crystal & space group & case & method & average distance between In and its 6 nearest neighbours [angstrom] & average distance between Al and its 6 nearest neighbours [angstrom] \\
\hline
YScAlInN$_4$ & Pm & 2/2 superlattice & r²SCAN & 2.319 & 2.273 \\